r²SCAN on HSE06 geometries run on 3C-SiC, B–H defect pair (B_C–H_i), 3C polytype, charge +1, spin 1/2, about C2v symmetry, nucleus: Si with 4 C at 1.88 to 1.90 Å, 4.78 Å from the atom with the most spin, mean of 2 alike (remark: probably depends on the cell's size) finished: site spin magnetisation (Voronoi-cell integration) = 0.007 electrons